Simulation summary

transition-state theory on r2SCAN+rVV10 gives the etch step Br2(g) → Br (on a further Si) + Br (on a further Si), with the surface's Si-Si parted (the first reaction of Br2 near the Si-Si back bond of (*Si)SiF3; once the site has reacted with 2 F2) on fluorine-passivated Si(100)-2×1 surface with one fluorine atom on each dimer atom (computational cell spanning 1.18 nm² in the surface plane) (remark: this method missed its lab check on barriers; another bond may react more easily) a log base 10 of the number of barrier crossings per second per open site from the gas at 25 °C and 1 Torr of -2.8, a log base 10 of the number of barrier crossings per second per open site from the gas at 250 °C and 1 Torr of -0.8, a log base 10 of the number of barrier crossings per second per open site from the gas at 600 °C and 1 Torr of 0.4, a log₁₀[k(25 °C)/s⁻¹] for reaction from the adsorbed complex of 3.5, a log₁₀[k(250 °C)/s⁻¹] for reaction from the adsorbed complex of 7.1 and a log₁₀[k(600 °C)/s⁻¹] for reaction from the adsorbed complex of 9.0.
r2SCAN predicts that the Pt_Ni-H_i pair in NiSi (Pnma, orthorhombic) (MnP-type structure, 96-site supercell, separation 2.16 Å, no shared host neighbours, H with 2 Ni neighbours) has a change in relaxation volume upon pair formation of 0.3 Å^3, a max. displacement of a matrix atom of 0.15 Å, a net Bader charge of platinum of -1.54 e, a d_min(Pt-Si) of 2.38 Å, an offset Δr(Pt) from the lattice site of 0.07 Å and a net Bader charge of hydrogen of -0.23 e.
DLPNO-CCSD(T)/CBS//B3LYP-D4 plus ωB97M-V/SMD solvation predicts that the aqueous oxidation of the Si-Si bond of SiH(SiH3)F-SiH3 (a cluster model of silicon) by ClO⁻ (3 further explicit waters, etchant at 1 mol/L, multistep oxidation) (remark: this method missed its lab check; only the oxidant's O transfer was searched, and its Cl transfer may be much faster) has a Gibbs free energy of activation ΔG‡ at 25 °C for the greatest climb from the reactants or any previously reached minimum of 39.6 kJ/mol and a log10 of the pseudo-first-order Eyring rate constant per bond in s⁻¹ at 25 °C and 1 mol/L etchant of 5.9.
HSE06 predicts that F on O's site next to a vacancy of O in hexagonal La2O3 (P-3m1) (charge -2, spin 3/2, on the O site with 6 La at a mean 2.73 Å and the O site with 4 La at a mean 2.39 Å, about Cs symmetry, nucleus: La with 6 O at 2.40 to 3.05 Å, 3.76 Å from the atom with the most spin) (remark: hardly checked against measurements for such a metal; the ground state is unsure; the orbital term is left out, and may be large; the isotropic part lacks core polarization) has an isotropic hyperfine constant a_iso of ¹³⁹La of 33.2 MHz and a ¹³⁹La dipolar hyperfine term A_dip (A∥ = A_iso + 2A_dip) of -2.57 MHz.
rev-vdW-DF2//r2SCAN+rVV10 gives the reaction Zr* + 4 F* + 4 CF3COOH(g) → Zr vacancy + Zr(CF3COO)4(g) + 4 HF(g) at a top Zr atom (originally bonded to 6 F; already out on the surface, 6.4 Å from its lattice site) on fluorinated m-ZrO₂(1̄11) with 18.0 F/nm² (restructured surface, 1.33 nm² supercell) (remark: r2SCAN+rVV10 missed its lab check on which materials etch; the surface has many rebuilt forms, and lower ones may exist; the surface is metastable, as it has a lower form) an overall reaction energy per atom removed of 3.04 eV.
PBE0-D3(BJ)/SMD//B3LYP-D4 predicts that the scission by HF(aq) with HCl(aq) of the Si–N bond in the Si(NH₂)(OH)₂-NHSiH₃ cluster model of SiN_x (microsolvated by 3 additional H2O, c(preassociated etchant) = 1 mol/L, associative path) (remark: this method missed its lab check; probably overstates the barrier, as another protonated group would leave first; rough, as its top isn't a saddle; ωB97M-V's Si-N barriers are far below those from measured etch rates) has a Gibbs free energy of activation ΔG‡ at 25 °C for the greatest climb from the reactants or any previously reached minimum of 21.1 kJ/mol and a lg(k/s⁻¹) per bond from Eyring theory at 25 °C and c(preassociated etchant) = 1 mol/L of 9.1.
HSE06 ΔSCF on r2SCAN+rVV10 geometries predicts that a Ti atom (in C8H25N4Ti; bonded to 4 N, and to O of the surface) of reacted Ti(NMe2)4 (turned into C8H25N4Ti (with H from the slab, on O)) on OH-terminated anatase TiO₂(001) (4.7 terminal OH nm⁻²) (adsorbed at a surface density of 0.78 × 10¹⁴ per cm²) (remark: not checked against measurements; the real surface's full reconstruction is left out; other products may be lower; less sure for a transition metal in a compound) has a core-level Ti 2p3/2 binding-energy shift (relative to Ti bonded to 4 N in gaseous Ti(NMe2)4) of 1.24 eV.
ωB97X-D3(BJ) gives gaseous Hf(GeH3)(NMe2)3⁺ (doublet, cation of: tris(dimethylamido)(germyl)hafnium) a Hirshfeld charge on Hf of 0.73 e, a Hirshfeld charge on the germyl ligand of 0.15 e, a net Hirshfeld charge of each dimethylamido group of 0.04 e, a Hirshfeld Nα − Nβ for the Hf atom of 0.21, a Hirshfeld spin population on the germyl ligand of 0.40 and a Hirshfeld spin population on each NMe2 ligand of 0.12.
r2SCAN+rVV10//rev-vdW-DF2 predicts that the reaction Ru(dmpd)2* → Ru(dmpd)* + dmpd* on Ru(0001) precovered with 3.8 NH per nm² (1.59 nm² cell, dmpd: 2,4-dimethylpentadienyl) (remark: the same calculation in rev-vdW-DF2 missed its lab check on clean surfaces' barriers; the path may rise further; only an estimate, as no saddle converged) has an intrinsic activation energy of the surface step, from the adsorbed reactant of 0.37 eV.
r2SCAN on r2SCAN+rVV10 geometries gives one H2O molecule in non-crystalline SnO₂ (at one cell's bottleneck, in a ring of 5 Sn and 5 O atoms, centred 0.96 Å from the nearest atom of the undisturbed glass, closest contact H to O 1.33 Å) (remark: not checked against measurements; a learned potential made the glass; bonds of the glass change; for the intact gas, which may also react with the glass; the barrier is only a lower bound for its path) an activation energy for permeation, from the gas phase to the top of the easiest path through the glass of 2.80 eV and an energy barrier for diffusion along the easiest path through the glass (highest point minus lowest-energy site) of 3.22 eV.
LAK on r2SCAN geometries gives an O atom (bonded to 1 In and 2 Ga at 1.84 to 2.15 Å) in amorphous In-Ga-Zn oxide (In:Ga:Zn = 2:3:1) (defect-free, quenched sample 5) (remark: such values missed their lab check; a learned potential made the glass) a NQCC C_Q for ¹⁷O of 4.64 MHz.
r2SCAN gives an O atom (bonded to 1 In and 3 Zn; 3.71 Å from the defect) at interstitial H (charge +1; as a hydroxyl; nearest metals Zn at 2.4 Å, Ga at 2.7 Å, Zn at 2.8 Å, Ga at 2.8 Å and Zn at 2.9 Å) in amorphous InGaZnO4 of low density (5.53 g/cm³) (remark: such values missed their lab check; a learned potential made the glass) a NQCC C_Q for ¹⁷O of 2.95 MHz and a quadrupolar asymmetry of 0.13.